First-principles data

Q: What does MACE-MPA-0 (machine-learned potential) give for orthorhombic Ag2AsCuS4 in Ama2, #40?
A: The formation energy is -0.04 eV per atom.

Task: estimate the HSE06 hybrid DFT result for rhombohedral In3S6Sc in R-3, #148.
Answer: formation energy -0.99 eV per atom

Q: What does DFT-LDA give for Re2WS4Te2 in P3m1 (remark: doubtful: it includes the strain energy of another functional's geometry)?
A: The formation energy is -0.28 eV per atom.

Task: estimate the SOGGA11 result for monoclinic Hf3P4 in C2/m, #12.
Answer: formation energy -1.24 eV per atom

Q: What does r2SCAN+rVV10 give for trigonal PtSn4 in P3121, #152?
A: The formation energy is -0.22 eV per atom.

Q: What does DFT (PBEsol) give for triclinic AsCuGe2HgP3 in P1, #1?
A: The formation energy is 0.00 eV per atom.

Q: What does r2SCAN meta-GGA give for CsHg in P-1?
A: The formation energy is -0.26 eV per atom.

Task: estimate the SCAN result for tetragonal AlNi2Pd2 in I4/mmm, #139 (remark: doubtful: it includes the strain energy of another functional's geometry).
Answer: formation energy -0.44 eV per atom

Task: estimate the DFT (PBEsol) result for rhombohedral N8Sc3Ti5 in R-3m, #166.
Answer: formation energy -2.01 eV per atom

Q: What does DFT (PBEsol) give for SrNiO2 in P4/mmm?
A: The formation energy is -1.81 eV per atom.

Task: estimate the DFT (PBEsol) result for rhombohedral AlCuF6 in R-3, #148.
Answer: formation energy -2.40 eV per atom

Q: What does DFT (PBEsol) give for CsCoS2 in Immm?
A: The formation energy is -0.74 eV per atom.

Q: What does r2SCAN+rVV10 give for double perovskite Ba2MoNiO6 in Fm-3m, #225?
A: The formation energy is -2.59 eV per atom.

Task: estimate the r2SCAN meta-GGA result for tetragonal Cr2Ir5Ni in I4/mmm, #139.
Answer: formation energy -0.17 eV per atom

Q: What does DFT (PBEsol) give for tetragonal NbRu in P4/nmm, #129?
A: The formation energy is -0.07 eV per atom.

Q: What does r2SCAN+D3(BJ) give for C2H3P5O2 in P212121 (remark: doubtful: it includes the strain energy of another functional's geometry)?
A: The formation energy is -0.19 eV per atom.

Task: estimate the r2SCAN meta-GGA result for tetragonal Fe2Ir5Ni2Si in P4/mmm, #123 (remark: doubtful: it includes the strain energy of another functional's geometry).
Answer: formation energy 0.07 eV per atom

Q: What does SevenNet-0 (machine-learned potential) give for tetragonal AgCsF3 in I4/mcm, #140?
A: The formation energy is -1.85 eV per atom.

Task: estimate the PET-OMAD-S (machine-learned potential) result for rhombohedral sodium trichloride in R-3m, #166.
Answer: formation energy -0.94 eV per atom

Task: estimate the DFT-LDA result for rhombohedral GaNaTe2 in R-3m, #166.
Answer: formation energy -0.43 eV per atom

Q: What does rVV10 give for monoclinic Cl2PbSSr in P2/m, #10?
A: The formation energy is -1.81 eV per atom.

Q: What does DFT-LDA give for rhombohedral Mo4Ta3 in R3m, #160 (remark: doubtful: it includes the strain energy of another functional's geometry)?
A: The formation energy is -0.13 eV per atom.

Q: What does DFT-LDA give for cubic F6HgMo in Fm-3m, #225 (remark: doubtful: it includes the strain energy of another functional's geometry)?
A: The formation energy is -2.16 eV per atom.

Q: What does BLYP give for orthorhombic Cu2Ni in Cmcm, #63 (remark: doubtful: it includes the strain energy of another functional's geometry)?
A: The formation energy is 0.07 eV per atom.

Q: What does PET-OMat-S (machine-learned potential) give for tetragonal Cl4I2TeTl2 in I4/m, #87?
A: The formation energy is -0.86 eV per atom.

Q: What does DFT (PBEsol) give for hexagonal AlCu2Nb in P63/mmc, #194?
A: The formation energy is -0.10 eV per atom.

Task: estimate the DFT (PBEsol) result for Pt2PbSi2 in P63/mmc.
Answer: formation energy -0.44 eV per atom

Task: estimate the DFT (PBEsol) result for orthorhombic FeGdGe2 in Cmcm, #63.
Answer: formation energy -0.56 eV per atom

Q: What does DFT (PBEsol) give for trigonal N2SeU2 in P-3m1, #164?
A: The formation energy is -1.47 eV per atom.

Q: What does optB88-vdW give for W2Mo2Se3Te5 in P3m1 (remark: doubtful: it includes the strain energy of another functional's geometry)?
A: The formation energy is -0.22 eV per atom.

Task: estimate the r2SCAN meta-GGA result for monoclinic Cd5HgS3Te3 in Cm, #8.
Answer: formation energy -0.56 eV per atom

Q: What does r2SCAN meta-GGA give for TaPtSi in P-62m?
A: The formation energy is -0.70 eV per atom.